Simulation summary

compound	system	theory	remark	⁶⁷Zn quadrupole coupling C_Q (eQV_zz/h) [MHz]	quadrupole asymmetry parameter η
a-InGaZnO (In:Ga:Zn = 1:3:6)	Zn atom (bonded to 5 O; 2.66 Å from the defect) at an O vacancy holding one H (charge +1; as H on metal; the missing O was bonded to 1 Ga and 3 Zn; nearest metals Zn at 1.6 Å, Ga at 2.3 Å, Zn at 2.5 Å, Ga at 3.0 Å and Zn at 3.2 Å)	r2SCAN meta-GGA	such values missed their lab check; a learned potential made the glass	15.7	0.75